DFT results

monoclinic SnNiSc2 (space group P21/m, #11); DFT-r2SCAN; second-order elastic constant C44 60.3 GPa; second-order elastic constant C55 36.4 GPa; second-order elastic constant C66 72.8 GPa; second-order elastic constant C15 15.9 GPa; second-order elastic constant C25 3.4 GPa; second-order elastic constant C35 -20.7 GPa
K2Rh3S4 (space group Fmmm); DFT-r2SCAN; electron density-of-states effective mass 9.6 m0; effective conduction band density of states (300 K) 7.5e+20 cm⁻³; CB1–CB2 separation within the CBM spin channel 0.09 eV; hole eff. mass 2.1 m0; DOS effective mass m*_DOS (holes) 3.5 m0; N_V (300 K) 1.6e+20 cm⁻³
orthorhombic AuPt2Ca6 (space group Immm, #71); DFT-r2SCAN; formation energy from the elements -0.73 eV/atom
monoclinic Al2PdLa8 (space group C2/m, #12); DFT-r2SCAN; 3p-projected electron count per Al site in the occupied bands 2.1; centre of gravity of the occupied Al 3p states with respect to the Fermi energy -1.37 eV
RaEu2NiO5 (space group Immm); DFT-HSE06; calculated E_g 2.52 eV
orthorhombic Zn6Au5Pt (space group Immm, #71); DFT-r2SCAN; mean Bader effective charge Q_B of Pt -0.87 e; mean Bader effective charge Q_B of Au -0.59 e; mean Bader effective charge Q_B of Zn 0.64 e
cubic ZnAgPdHf (space group F-43m, #216); DFT-r2SCAN; absorption cross section per unit volume of a small sphere in water from 400 to 700 nm 23 μm²/μm³; absorption cross section per unit volume of a small sphere in water from 700 to 1350 nm 6.1 μm²/μm³
AgAl7 (space group P-1); DFT-r2SCAN; interband imaginary permittivity ε″ at 0.5 eV 221; interband imaginary permittivity ε″ at 0.75 eV 117; interband imaginary permittivity ε″ at 1 eV 62; interband imaginary permittivity ε″ at 1.25 eV 40; interband imaginary permittivity ε″ at 1.5 eV 32; interband imaginary permittivity ε″ at 2 eV 31
trigonal FeAg2Rb3Cl9 (space group P-3m1, #164); r2SCAN+U+rVV10; 3p-projected electron count per Cl site in the occupied bands 5.6; centre of gravity of the occupied Cl 3p states with respect to the Fermi energy -2.77 eV
monoclinic Pu2LaO6 (space group Cm, #8); r2SCAN+U; 5f-projected electron count per Pu site in the occupied bands 4.7; normalized first moment of the occupied Pu 5f projected density of states about the VBM -1.60 eV; 2p-projected electron count per O site in the occupied bands 4.6; normalized first moment of the occupied O 2p projected density of states about the VBM -2.44 eV
monoclinic Sc5CaSe6 (space group C2/m, #12); DFT-r2SCAN; mean Bader effective charge Q_B of Ca 1.39 e; mean Bader effective charge Q_B of Sc 1.59 e; mean Bader effective charge Q_B of Se -1.56 e
orthorhombic Re2Mo2NiS8 (space group Imm2, #44); DFT-r2SCAN; convex hull distance ΔE_hull 23 meV/atom; cohesion energy 4.95 eV/atom; mass density 6.54 g/cm3; formation energy with SOC -0.736 eV/atom
trigonal Nb2YbRa3O9 (space group P-3m1, #164); DFT-r2SCAN; on-site magnetic moment m_Yb 0.37 Bohr magnetons; on-site magnetic moment m_Nb -0.08 Bohr magnetons
orthorhombic GaNaBr4 (space group Pnma, #62); r2SCAN+rVV10; VB1–VB2 splitting 0.00 eV
cubic Ni4MnZr (space group F-43m, #216); DFT-r2SCAN; real part of the relative permittivity at 633 nm -13; absorptive part ε_2 of the complex permittivity for 633 nm light 22
trigonal TiNa2F6 (space group P321, #150); r2SCAN shifted to the HSE06 gap; E_onset (direct absorption, α = 1/μm) 7.26 eV; calculated offset of the absorption onset above the band gap 0.05 eV; E_onset (direct absorption, α = 10/μm) 7.34 eV; α at 589 nm (direct transitions only) 0.00 per μm; maximum theoretical PV efficiency for a 0.5-micrometer-thick absorber (direct absorption only) 0.0 %
tetragonal Rh4CrTi5 (space group P4/mmm, #123); DFT-r2SCAN; mean Bader effective charge Q_B of Ti 1.34 e; mean Bader effective charge Q_B of Cr -0.84 e; mean Bader effective charge Q_B of Rh -1.47 e
hexagonal Ga9Ru2Ba (space group P6/mmm, #191); DFT-r2SCAN; electric field gradient V_zz at Ba 0.04 ×10²¹ V/m²; electric field gradient V_zz at Ru 4.99 ×10²¹ V/m²; η of the EFG at Ru 0.00; Ru quadrupolar coupling magnitude 55.5 MHz; frequency of the uppermost Ru NQR line 16.7 MHz
monoclinic In3IrSr (space group P21/m, #11); DFT-r2SCAN; interband imaginary permittivity ε″ at 3 eV 9.7; interband imaginary permittivity ε″ at 5 eV 6.4
orthorhombic FeMnB2 (space group Pmn21, #31); DFT-r2SCAN; mean Bader effective charge Q_B of Mn 0.73 e; mean Bader effective charge Q_B of Fe 0.53 e; mean Bader effective charge Q_B of B -0.63 e
SrFeIrAs2 (space group I-4m2); DFT-r2SCAN; mean Bader effective charge Q_B of Sr 1.43 e; mean Bader effective charge Q_B of Fe 0.63 e; mean Bader effective charge Q_B of Ir -0.73 e; mean Bader effective charge Q_B of As -0.67 e
tetragonal Zn3AuAg4Sr2 (space group P-4m2, #115); DFT-r2SCAN; 4d-projected electron count per Ag site in the occupied bands 9.9; centre of gravity of the occupied Ag 4d states with respect to the Fermi energy -5.12 eV; 5d-projected electron count per Au site in the occupied bands 9.8; centre of gravity of the occupied Au 5d states with respect to the Fermi energy -4.44 eV; 3d-projected electron count per Zn site in the occupied bands 10; centre of gravity of the occupied Zn 3d states with respect to the Fermi energy -7.53 eV
hexagonal Y5Ge3C (space group P63/mcm, #193); DFT-r2SCAN; ω_p 1.89 eV; root mean square (RMS) electron velocity on the Fermi surface 2.09 ×10⁵ m/s; electrical resistivity times electron MFP 31.5 ×10⁻¹⁶ Ω m²; smallest principal plasma frequency 1.11 eV; ħω_p (max) 2.88 eV; ρλ along the most favorable axis 14.7 ×10⁻¹⁶ Ω m²
tetragonal Rh4HfLa2As3 (space group P-4m2, #115); DFT-r2SCAN; partial DOS of La 5d states at E_F per eV and La atom 0.62; partial DOS of La 4f states at E_F per eV and La atom 0.087; partial DOS of Hf 5d states at E_F per eV and Hf atom 0.75; partial DOS of Rh 4d states at E_F per eV and Rh atom 0.56; partial DOS of As 4s states at E_F per eV and As atom 0.014; partial DOS of As 4p states at E_F per eV and As atom 0.28
monoclinic C11H17NO2 (space group P21, #4); r2SCAN+rVV10; 2p-projected electron count per C site in the occupied bands 2.9; normalized first moment of the occupied C 2p projected density of states about the VBM -4.38 eV; 1s-projected electron count per H site in the occupied bands 0.7; normalized first moment of the occupied H 1s projected density of states about the VBM -5.24 eV; 2p-projected electron count per O site in the occupied bands 4.8; normalized first moment of the occupied O 2p projected density of states about the VBM -3.65 eV
monoclinic RuNaRbO4 (space group P21/m, #11); r2SCAN shifted to the HSE06 gap; calculated offset of the absorption onset above the band gap 0.05 eV; E_onset (direct absorption, α = 10/μm) 2.83 eV; α at 589 nm (direct transitions only) 0.00 per μm; maximum theoretical PV efficiency for a 0.5-micrometer-thick absorber (direct absorption only) 6.8 %
LaSc2Rh (space group P4/mmm); DFT-r2SCAN; real part of the relative permittivity at 633 nm -6.8; absorptive part ε_2 of the complex permittivity for 633 nm light 20
orthorhombic VTaB (space group Pnma, #62); DFT-r2SCAN; partial DOS of Ta 5d states at E_F per eV and Ta atom 0.47; partial DOS of V 3d states at E_F per eV and V atom 0.94; partial DOS of B 2p states at E_F per eV and B atom 0.14
tetragonal InMg7 (space group I4/mmm, #139); DFT-r2SCAN; real part of the relative permittivity at 633 nm -31; absorptive part ε_2 of the complex permittivity for 633 nm light 12
triclinic Cr4O7 (space group P-1, #2); r2SCAN+U; saturation magnetic polarisation J_s 1.09 T; Fermi-level spin polarization 100 %
Sr8GaGe2 (space group C2/m); DFT-r2SCAN; Ge quadrupolar coupling magnitude 8.95 MHz; frequency of the uppermost Ge NQR line 1.45 MHz
D0c AlPt3; DFT-r2SCAN; Bader volume averaged over Pt sites 18.1 Å^3; Bader volume averaged over Al sites 4.8 Å^3